{"formula": "Ag", "sg": "Fm-3m", "case": "Ti_Ag center", "xc": "optB86b-vdW on r2SCAN geometries", "Ti site moment, m(Ti) [μ_B]": 0.73}